Simulation summary

- MnGe$_2$ (space group P4/mmm, no. 123), moments aligned ferromagnetically: TM net magnetic moment 0.3 μB per atom
- Rh$_8$RuOs (space group P2/m, no. 10): DFT-HSE06 calculated band gap 0.0 eV
- elemental fluorine (space group Fmmm, no. 69), external pressure of 4 GPa: HSE06+D3 lattice constant a 2.934 Å, lattice constant b 4.789 Å, lattice constant c 6.854 Å, density 2.621 g/cm³, mean distance to the nearest neighbour 1.386 Å, shortest distance from F to its first shell of neighbours 1.386 Å [observed: F2 (solid) at ambient pressure: density 1.9 g/cm³]
- triiodoborane (space group P6$_3$/m, no. 176), external pressure of 8 GPa: HSE06+D3 calculated smallest direct gap 2.594 eV, hole mass (harmonic mean over directions) 0.507 m_e